the reaction AlH(CH3)2* → AlH(CH3)* + CH3* on Al-terminated Al3Ti(110)
functional: optB88-vdW//rev-vdW-DF2
remark: the same calculation in rev-vdW-DF2 missed its lab check; no saddle was found on the path; the top lies below the separated reactants or products
maximum energy along the proposed reaction path, relative to the adsorbed reactant: 0.00 eV
peak energy of the proposed reaction pathway with respect to the gaseous reactant: -1.43 eV

the reaction Al(C2H5)2I* → Al(C2H5)2* + I* on Al/Sc-terminated Al3Sc(111)
functional: r2SCAN+rVV10//rev-vdW-DF2
remark: the same calculation in rev-vdW-DF2 missed its lab check; an adsorbate has partly split; no saddle, as the path falls straight to the products
maximum energy along the proposed reaction path, relative to the adsorbed reactant: 0.06 eV

the reaction AlHI2* → AlI2* + H* on Mo(110)
functional: r2SCAN+rVV10//rev-vdW-DF2
remark: the same calculation in rev-vdW-DF2 missed its lab check; a bond is so stretched that an adsorbate may be little more than its pieces; no saddle, as the path falls straight to the products; a reactant or product has no intact minimum; further bonds break past the saddle
maximum energy along the proposed reaction path, relative to the adsorbed reactant: 0.18 eV

the reaction MoOBr3* → MoOBr2* + Br* on Si-terminated hexagonal MoSi2(10-11)
functional: rev-vdW-DF2
remark: this method missed its lab check; the surface itself rearranges; no saddle, as the path falls straight to the products; the top lies below the separated reactants or products
maximum energy along the proposed reaction path, relative to the adsorbed reactant: -0.07 eV